DFT results

Within DD-r2SCANH with spin-orbit coupling, Sr2RhH5 (I4mm) is found to have a difference between the lowest direct and fundamental band gaps (E_dir − Eg) in DD-r2SCANH of 0.12 eV. MgBeC (P63/mmc) was studied in r2SCAN+rVV10, where its magnetic moment equals 0.00 μB per atom.